Calculated properties

According to HSE06+D3(BJ), a neutral V_S center in monoclinic AgAuS (space group P21/m) (vs. pure elements, 36 atoms/cell) (remark: doubtful: it includes the strain energy of another functional's geometry) has a defect formation enthalpy ΔHf of 2.82 eV.